## Al8C3N4 (space group R-3m, No. 166), P substitutional on C (P_{C}) (6-fold site), substitution level 1/9
DFT (r2SCAN) results
lattice constant a: 3.240 Å
lattice constant c: 56.01 Å
avg. dopant–NN distance (6 neighbors): 2.348 Å
per-atom volume change ΔV/V0: 2.829 %

## CGe3Sn2 (space group Imm2, No. 44), (100) face, thickness t = 9.7 Å
DFT-PBEsol results
D(E) averaged from about 0.2 eV below to about 0.2 eV above EF: 0.269 states/eV per atom

## Bi3Fe3O12PbTi (space group P1, No. 1)
r2SCAN+rVV10 results
remark: not the ground state
maximum atom-resolved spin moment: 3.854 μ_B

## Sc4Zr5 (space group I4/mmm, No. 139), (110) face, thickness t = 13.5 Å
r2SCAN+D3(BJ)+SOC results
D(E) averaged from about 0.2 eV below to about 0.2 eV above EF: 1.410 states/eV per atom